Simulation summary

orthorhombic Ti2VO4 (Fdd2, orthorhombic) / HSE / bulk modulus calculated with the HSE06 hybrid functional 180 GPa / G_HSE06 89 GPa / modulus of elasticity (HSE06) 229 GPa
tetragonal Nd5Ga3 (I4/mcm, tetragonal) / r²SCAN / density 6.83 g/cc / energy relative to competing phases 14 meV per atom / density of states at the Fermi energy 0.99 per eV per atom
rhombohedral ordered In0.2Ga0.8Sb (R3m, rhombohedral), start: HSE06 / GW (G0W0 from HSE06) / calculated energy band gap 0.48 eV
orthorhombic Cu2AlSe3 (Imm2, orthorhombic) / r2SCAN+rVV10 / bulk modulus K 75 GPa
ZrTiAs (Pnma) / r2SCAN+rVV10 / density 6.73 g/cc / energy relative to competing phases -84 meV per atom / energy of cohesion 5.78 eV/atom / density of states at the Fermi energy 0.60 per eV per atom
tetragonal ordered Mg0.5Cd0.5Te (P-4m2, tetragonal) / HSE / calculated direct gap E_g^dir 2.33 eV
CuMgV2O7 (Cc) / HSE / calculated direct gap E_g^dir 3.79 eV
Ti2Sn3O10 (P42/mnm) / r²SCAN / heat of formation -2.42 eV/atom